Calculated properties

Formula	Symmetry	System	Functional	Result
rhombohedral CrFe3Si4	R3, rhombohedral	temperature: 600	Boltzmann equation in PET-OMat, on a structure that the potential relaxed and DFT didn't	MLIP-predicted mean relative line width of the phonon modes at 600 K from the Peierls-Boltzmann equation 1.54 %; ratio of coherences' conductivity κC to total lattice thermal conductivity at 600 K (Boltzmann equation, machine-learned force field) 4.91 %; relative weight of the four-phonon channel in the scattering of phonons that carry heat, from MLIP-based Boltzmann transport at 600 K 6.0 %; phonon mean-free-path at a normalised accumulated thermal conductivity of 0.5 at 600 K (Peierls–Boltzmann equation, ML interatomic potential) 19.7 nm
trigonal Ba3SrNb2O9	P321, trigonal	temperature: 600	Boltzmann equation in PET-MAD, on a structure that the potential relaxed and DFT didn't	MLIP-predicted mean relative line width of the phonon modes at 600 K from the Peierls-Boltzmann equation 9.24 %